Calculated properties

Within r2SCAN, tin(II) oxide in P6₃mc (remark: doubtful: it includes the strain energy of another functional's geometry) is found to have a formation energy of -0.78 eV/atom. As measured, SnO (romarchite, P4/nmm) has a formation enthalpy of -285.8 kJ/mol, or -1.481 eV/atom.
Within PBE, Ni3Ag3Al2 in Pmm2 (-1% biaxial strain in the (001) plane) is found to have a lattice constant a of 4.301 Å, a lattice constant b of 5.467 Å, a lattice constant c of 4.793 Å, a density of 8.159 g/cm³, a mean distance to the nearest neighbour of 2.625 Å and a shortest distance from Ni to its first shell of neighbours of 2.554 Å.
CuInF₄ in R3̄m was studied in PBEsol, where its volume equals 12.2 Å³/atom.
Within GFN1-xTB (tight binding), SnSi₅ in P3m1 (-1.2% biaxial strain in the (0001) plane) is found to have a lowest optical phonon at the zone centre (negative if imaginary) of 49.76 cm⁻¹.
Within LDA, bcc elemental iron in Im3̄m is found to have a bulk modulus of 251 GPa. Measurements on Fe (Im-3m) find a bulk modulus of 168.3 GPa (300 K).
GaB₃N₂As₂ in Imm2 was studied in r2SCAN+D3(BJ), where its theoretical smallest direct gap equals 1.362 eV.
Within LDA, RuCo2NiSi8 in P4/mmm (at 8 GPa) is found to have a density of states within about 0.4 eV of the Fermi level of 0.336 states/eV per atom.
Within rev-vdW-DF2, L12 Ni₃Fe in Pm3̄m (-1% biaxial strain in the (001) plane) is found to have a density of states within about 0.2 eV of the Fermi level of 0.793 states/eV per atom, a spin polarisation near the Fermi level of -61.24 %, a largest spin moment on one atom of 2.819 μB, an energy relative to the unstrained cell of 1.955 meV/atom and a mean in-plane stress, positive in tension of -2.957 GPa. As measured, unstrained Ni3Fe (Cu3Au type (L1_2), Pm-3m) has an ordered moment of 2.97 μB (for Fe, 298 K, neutron diffraction and magnetization).
Within RPBE, a sheet of ZrMoS4 (+0.5% biaxial strain in its plane) is found to have a density of states within about 0.2 eV of the Fermi level of 0.578 states/eV per atom.
ordered In₀.₅Al₀.₅N in Pmn2₁ was studied in GW (G0W0 from PBE), where its theoretical band gap equals 2.04 eV. As measured, In0.5Al0.5N (alloy, wurtzite, P63mc) has an optical gap of 2.56 eV (film, sputtered on sapphire, degenerate n-type 10^20-10^21 cm-3, Burstein-Moss shifted).
Within r2SCAN, K₂VO₃ in Cmcm is found to have a largest spin moment on one atom of 1.030 μB.
Within WC, lithium bismuthate in R3̄c (remark: doubtful: it includes the strain energy of another functional's geometry) is found to have a formation energy of -1.11 eV/atom.